DFT-PBEsol run on monoclinic Au2F8Mg (space group P21/c, #14), Bi substituting for Mg, 1 of 4 replaced finished: total magnetization of the cell = 1 Bohr magnetons, largest atomic spin magnetic moment = 0.544 Bohr magnetons
DFT-PBEsol run on monoclinic InIr(100) slab (space group C2/m, #12), 12.0 Å thick film finished: work function = 4.13 eV
DFT-r2SCAN run on tetragonal C2CoSc(100) slab (space group P4/nmm, #129), 11.6 Å thick film finished: DOS within ~0.2 eV of EF = 0.237 states/eV per atom
MACE-MPA-0 (machine-learned potential) run on triclinic AlMo2PtTiW3 (space group P1, #1) finished: transverse elastic wave velocity in the polycrystal = 2.857 km/s, elastic-constant Debye temperature TD = 380.6 K
DFT-PBEsol run on rhombohedral IrNiSrZn (space group R3m, #160), neutral Sr vacancy, 32-atom supercell finished: DOS within ~0.4 eV of EF = 0.733 states/eV per atom
DFT-r2SCAN run on Ba2LuWO6 (space group Fm-3m) finished: DOS within ~0.4 eV of EF = 0.318 states/eV per atom
DFT-PBEsol run on Cs2KRbTe4Se2 (space group Cm) finished: ΔEf = -0.70 eV atom⁻¹
HISS run on CaSc2Zn9 (space group C2/m), (100) surface, 8.5 Å film finished: calculated VBM–CBM gap = 0.00 eV
r2SCAN+D4 run on hexagonal ordered Cs0.5Rb0.5LaO2(11-20) slab (space group P-6m2, #187), 3.7 Å thick film finished: E_vac − E_VBM = 3.09 eV
rVV10 run on rhombohedral Fe3Ge3Mn2 (space group R-3m, #166) (remark: doubtful) finished: transverse elastic wave velocity in the polycrystal = 3.431 km/s, elastic-constant Debye temperature TD = 497.1 K
DFT-HSE06 run on monoclinic K2Na2O4Th(001) slab (space group C2/m, #12), 7.1 Å thick film finished: average distance from each atom to its closest neighbor = 2.362 angstrom, separation of the film's two opposite outermost atomic planes = 5.388 angstrom, separation of the closest pair of atoms = 2.208 angstrom
DFT-r2SCAN run on Y2PTe (space group R-3m), neutral Y interstitial, 28-atom cell, from the pure elements finished: formation energy E_f = 5.01 eV
DFT (LDA) run on orthorhombic Ga2SnTi5 (space group Fmmm, #69), In substituting for Sn, 1 of 4 replaced (remark: doubtful: it includes the strain energy of another functional's geometry) finished: substitution energy E_sub = 0.82 eV
DFT-PBEsol run on cubic HfNiRhSn (space group F-43m, #216) finished: lowest Γ-point phonon frequency excluding acoustic modes (imaginary reported as negative) = 76.55 1/cm
DFT-PBEsol run on tetragonal Mo2Ta5(001) slab (space group I4/mmm, #139), 11.4 Å thick film finished: DOS within ~0.2 eV of EF = 1.022 states/eV per atom
TM run on tetragonal AgCuPd4Sc6 (space group I4/mmm, #139) (remark: doubtful: it includes the strain energy of another functional's geometry) finished: ΔE_mix vs. P4/mmm Sc3Pd2Cu and P4/mmm Sc3Pd2Ag = 6.952 meV atom⁻¹
DFT-PBEsol run on tetragonal As5HfLa4(100) slab (space group I4, #79), 18.8 Å thick film finished: average distance from each atom to its closest neighbor = 2.822 angstrom, separation of the film's two opposite outermost atomic planes = 18.08 angstrom, separation of the closest pair of atoms = 2.559 angstrom
DFT-r2SCAN run on Cu3Al3SiSe8 (space group P-4) finished: ΔEf = -0.71 eV atom⁻¹
DFT-r2SCAN run on tetragonal BrCs2N3(100) slab (space group P4/mbm, #127), 12.5 Å thick film finished: electron affinity (EA) = 0.67 eV
optB88-vdW run on rhombohedral La3Rh8Sr (space group R3m, #160), neutral La vacancy (next to 1 La, 12 Rh and 3 Sr), 36-atom supercell finished: DOS within ~0.4 eV of EF = 0.920 states/eV per atom
MVS run on Sr2PdAg (space group P4/mmm), (110) surface, 10.6 Å film (remark: doubtful) finished: DOS within ~0.2 eV of EF = 0.521 states/eV per atom
DFT-HSE06 run on cubic AgCuScY(110) slab (space group F-43m, #216), 9.7 Å thick film (remark: doubtful: it includes the strain energy of another functional's geometry) finished: surface energy = 1.11 J m⁻²
DFT-r2SCAN run on cubic BiCu4Mg (space group F-43m, #216), As substituting for Bi, 1 of 4 replaced finished: DOS within ~0.4 eV of EF = 0.315 states/eV per atom
rev-vdW-DF2 run on Hf2ZrSe6 (space group C2/m) finished: average volume per atom = 24.9 Å3/atom
BEEF-vdW run on hexagonal B2Nb4SSn (space group P-6m2, #187), neutral S vacancy, 32-atom supercell finished: DOS within ~0.4 eV of EF = 0.470 states/eV per atom
DFT (LDA) run on tetragonal AuCaCuGe2 (space group I-4m2, #119), neutral Au vacancy, 25-atom supercell finished: DOS within ~0.4 eV of EF = 0.383 states/eV per atom
DFT-HSE06 run on BaGa (space group P63/mmc), (11-20) surface, 16.8 Å film finished: work function = 2.64 eV
DFT (LDA) run on monoclinic HfS2Se2Ta (space group C2/m, #12), atomically thin sheet, N = 4 layers finished: DOS within ~0.2 eV of EF = 0.400 states/eV per atom
TASK run on In2Ga2BAs5 (space group I-4m2), (100) surface, 5.9 Å film (remark: doubtful) finished: work function = 4.69 eV
DFT-r2SCAN run on cubic AgCo4Ta (space group F-43m, #216), neutral Ag antisite on the Co site, 24-atom supercell (remark: doubtful) finished: total magnetization of the cell = 20.91 Bohr magnetons
DFT-HSE06 run on tetragonal BiPd2Sb5Zr4 (space group I-42m, #121) (remark: doubtful: it includes the strain energy of another functional's geometry) finished: ΔE_mix vs. P-4m2 Zr2PdSb3 and P-4m2 Zr2PdBi3 = 15.46 meV atom⁻¹
DFT-HSE06 run on trigonal SSeSnZn (space group P3m1, #156), atomically thin sheet, 1-layer finished: calculated VBM–CBM gap = 2.36 eV